* Ti3RuCu4 (P4/mmm): r²SCAN+D3(BJ)-ATM mean atomic volume 13.3 Å³ per atom
* CdAuNi2 (P4/mmm), -1% [100] uniaxial strain: PBEsol mean atomic volume 13.9 Å³ per atom
* MgIr2Ga (P4/mmm), +0.75% biaxial strain in the (100) plane: PBEsol mean atomic volume 14.1 Å³ per atom
* InSi2 (R-3m): HSE06 mean atomic volume 21.2 Å³ per atom
* Ru6WNbSi4 (I4/mmm): PET-OMAD-S (machine-learned potential) mean atomic volume 13.1 Å³ per atom
* Sc2NO (C2/m): GAM mean atomic volume 11.6 Å³ per atom
* double perovskite NbAlSr2O6: MACE-MPA-0+D3(BJ) (machine-learned potential) mean atomic volume 12.0 Å³ per atom
* Ni4Hf (I4/m): HISS mean atomic volume 12.2 Å³ per atom